DFT results

[r2SCAN+rVV10] In3AsSe3 (Cm): G = 17 GPa, elastic modulus = 43 GPa
[r2SCAN+U] NiCr2O7 (nickel dichromate) (P2_1): G = 22 GPa, elastic modulus = 55 GPa
[r²SCAN] In5Hf6Sc13Sr4C8O4 (I4/mmm): G = 56 GPa, elastic modulus = 137 GPa
[r²SCAN] SnCl2F2 (tin dichloride difluoride) (I4_1/a): G = 4 GPa, elastic modulus = 10 GPa
[r²SCAN] Rb2GeW3O12 (P4332): G = 92 GPa, elastic modulus = 226 GPa
[r²SCAN] CuAl(PO4)F (P-1): G = 67 GPa, elastic modulus = 165 GPa
[r²SCAN] MgLi2GeS4 (I-4): G = 19 GPa, elastic modulus = 49 GPa
[r²SCAN] Hf4Y3N8 (R-3m): G = 107 GPa, elastic modulus = 273 GPa
[r²SCAN] Ga7InMg4Te16 (P-4): G = 16 GPa, elastic modulus = 40 GPa
[r²SCAN] Ni12Zr2P7 (P-6): G = 81 GPa, elastic modulus = 216 GPa
[r²SCAN] LiNiN (Pmc21): G = 33 GPa, elastic modulus = 86 GPa
[r2SCAN+U] geikielite (magnesium titanate): G = 96 GPa, elastic modulus = 243 GPa
[r2SCAN+rVV10] Sc14Cs4S21 (C2/m): G = 23 GPa, elastic modulus = 59 GPa
[r²SCAN] Be2SrN2 (I4/mcm): G = 75 GPa, elastic modulus = 184 GPa
[r²SCAN] V2LaSr2O7 (C2/m): G = 93 GPa, elastic modulus = 235 GPa
[r²SCAN] L12 Cu3Pd: G = 53 GPa, elastic modulus = 145 GPa
[GGA-PBEsol] Ta2CdC (R-3m): G = 78 GPa, elastic modulus = 202 GPa
[r²SCAN] AlZn5Pt2 (P4/mmm): G = 70 GPa, elastic modulus = 183 GPa
[r²SCAN] Sm3Sb5O12 (I-43m): G = 45 GPa, elastic modulus = 110 GPa
[r2SCAN+U+rVV10] H9O49PbFe5S12 (P1): G = 18 GPa, elastic modulus = 44 GPa
[r2SCAN+rVV10] GaMgPSe (R3m): G = 31 GPa, elastic modulus = 81 GPa
[r2SCAN+rVV10] Be3ZnSe4 (Pmm2): G = 48 GPa, elastic modulus = 119 GPa
[r²SCAN] MgCr3N4 (P21/m): G = 182 GPa, elastic modulus = 438 GPa
[r²SCAN] Ba2Sc2O5 (Pc): G = 52 GPa, elastic modulus = 134 GPa
[r2SCAN+rVV10] Zn2TlLiS4 (I-42m): G = 23 GPa, elastic modulus = 62 GPa
[r2SCAN+rVV10] Cd3Pd2 (P4_132): G = 21 GPa, elastic modulus = 61 GPa
[r2SCAN+rVV10] Zn3MgTeS3 (P3m1): G = 27 GPa, elastic modulus = 71 GPa
[r²SCAN] OsRe10C3N2 (P-6m2): G = 252 GPa, elastic modulus = 631 GPa
[r2SCAN+rVV10] InLa4RbTe4 (P2/m): G = 21 GPa, elastic modulus = 53 GPa
[r2SCAN+rVV10] Cu3Y3Sb4 (I-43d): G = 58 GPa, elastic modulus = 141 GPa
[r²SCAN] Zr12Li25CN23 (Cm): G = 121 GPa, elastic modulus = 282 GPa
[r2SCAN+rVV10] Ti9S28 (P321): G = 19 GPa, elastic modulus = 50 GPa